Computed values

SrRhIrSn2 (P4/nmm) / r2SCAN / DOS at the Fermi level (SOC included): 0.46 per eV per atom
Na2Li3IrO6 (C2/m, No. 12) / r2SCAN / DOS at the Fermi level (SOC included): 0.38 per eV per atom / cohesion energy calculated with SO coupling: 4.06 eV/atom